DFT results

rhombohedral BiGdI6 (R3) was studied in r²SCAN+rVV10, where its magnetic moment equals 0.88 μB per atom.